## MnGeN2 (No. 194)
PBEsol results
total magnetic moment per atom: 0.6 μB per atom

## L12 Pd3Cr (No. 221)
r²SCAN+rVV10 results
total magnetic moment per atom: 0.0 μB per atom

## Cu3V (No. 221)
OFR2 results
total magnetic moment per atom: 0.8 μB per atom

## MnO (No. 36), -3% biaxial strain parallel to (001)
HSE06 results
total magnetic moment per atom: 0.0 μB per atom

## Hg2MnZnS2Se2 (P1)
PBEsol results
total magnetic moment per atom: 0.0 μB per atom

## Ni2InF8 (C2/m), on the lattice of Pd2InF8
rVV10 results
total magnetic moment per atom: 0.3 μB per atom

## TiCu3 (I4/mmm), on the lattice of TiAl3
HSE12s results
total magnetic moment per atom: 0.3 μB per atom

## RuMnHf2 (No. 225)
LDA results
total magnetic moment per atom: 0.1 μB per atom